Compound  Space group  Method  Result
O8RaSrY4  No. 26  r2SCAN  NN Y–O separation 2.21 Å; NN Sr–O separation 2.62 Å; NN Ra–O separation 2.76 Å
La3Ni9Si2  Immm  r2SCAN  NN Ni–Si separation 2.31 Å; nearest-neighbour spacing d(Ni–Ni) 2.37 Å; NN La–Ni separation 2.90 Å
AgCuF3  No. 194  r2SCAN  NN Cu–F separation 1.85 Å; NN Ag–F separation 2.44 Å
BaPdZn2  No. 63  r2SCAN  NN Pd–Zn separation 2.59 Å; NN Ba–Pd separation 3.09 Å
YSc12Al3  P4/mmm  r2SCAN  NN Sc–Al separation 3.13 Å; nearest-neighbour spacing d(Sc–Sc) 3.13 Å; NN Y–Sc separation 3.18 Å
Ag6LaY2  No. 191  r2SCAN  nearest-neighbour spacing d(Ag–Ag) 2.69 Å; NN Y–Ag separation 3.24 Å; NN La–Ag separation 3.28 Å
Au5Ca2Pt5  No. 47  r2SCAN  nearest-neighbour spacing d(Pt–Pt) 2.69 Å; NN Pt–Au separation 2.74 Å; NN Ca–Au separation 3.06 Å
F2O4Rb5V  No. 38  r2SCAN  NN V–O separation 1.72 Å; NN Rb–F separation 2.74 Å; NN Rb–O separation 2.75 Å
Li4O4Pu  No. 12  r2SCAN  NN Li–O separation 1.89 Å; NN Pu–O separation 2.14 Å
MgPd14Cu  Amm2  r2SCAN  NN Pd–Cu separation 2.71 Å; NN Mg–Pd separation 2.72 Å; nearest-neighbour spacing d(Pd–Pd) 2.73 Å
CaCuIn5  No. 123  r2SCAN  NN Cu–In separation 2.78 Å; nearest-neighbour spacing d(In–In) 3.00 Å; NN Ca–In separation 3.26 Å
C6H9ClCuN2O4  No. 2  r²SCAN+rVV10  NN H–O separation 0.97 Å; NN H–C separation 1.08 Å; NN C–O separation 1.23 Å; NN N–C separation 1.33 Å; NN Cu–O separation 1.94 Å; NN Cu–Cl separation 2.25 Å
Ni7Al  Fm-3m  r2SCAN  NN Ni–Al separation 2.48 Å; nearest-neighbour spacing d(Ni–Ni) 2.48 Å
PbAc2CoO6  P21/c  r²SCAN+U  NN Co–O separation 2.11 Å; NN Pb–O separation 2.18 Å; NN Ac–O separation 2.50 Å
AgMg7  No. 139  r2SCAN  NN Mg–Ag separation 3.02 Å; nearest-neighbour spacing d(Mg–Mg) 3.02 Å
Ag4Cl5Li  No. 156  r²SCAN+rVV10  NN Li–Cl separation 2.31 Å; NN Ag–Cl separation 2.50 Å
CoNbO6Ti  No. 102  r²SCAN+U  NN Co–O separation 1.91 Å; NN Ti–O separation 1.92 Å; NN Nb–O separation 1.96 Å
celsian (Al2BaO8Si2)  -  r2SCAN  NN Si–O separation 1.61 Å; NN Al–O separation 1.73 Å; NN Ba–O separation 2.65 Å
Ru5Ti4W  No. 123  r2SCAN  NN Ti–Ru separation 2.63 Å; NN W–Ru separation 2.73 Å
C14H10AgN5O3S2  No. 13  r²SCAN+rVV10  NN C–H separation 1.08 Å; NN O–N separation 1.25 Å; NN C–N separation 1.32 Å; nearest-neighbour spacing d(C–C) 1.36 Å; NN C–S separation 1.73 Å; NN Ag–N separation 2.18 Å
Ag2CaSn2  No. 139  r2SCAN  nearest-neighbour spacing d(Sn–Sn) 2.76 Å; NN Ag–Sn separation 2.77 Å; NN Ca–Sn separation 3.49 Å
C9H9NO3  No. 2  r²SCAN+rVV10  NN C–H separation 1.08 Å; NN O–N separation 1.24 Å; NN C–O separation 1.34 Å; nearest-neighbour spacing d(C–C) 1.35 Å
Ga2HfTa3  No. 42  r2SCAN  nearest-neighbour spacing d(Ga–Ga) 2.57 Å; NN Ta–Ga separation 2.71 Å; NN Hf–Ga separation 2.74 Å
FNNp  No. 59  r2SCAN  NN Np–N separation 2.24 Å; NN Np–F separation 2.49 Å